Simulation summary

Ti3ZnC2 MAX phase by r²SCAN → calculated VBM–CBM gap 0.0 eV
InRhTiO5 (P21/c) by r²SCAN → calculated VBM–CBM gap 1.7 eV